Computed values

With HSEsol, we obtain for In8Bi3P5 in C2, No. 5 (remark: doubtful: it includes the strain energy of another functional's geometry) an InBi–InP mixing energy (P42/mnm endmembers as reference) of 82.14 meV per atom.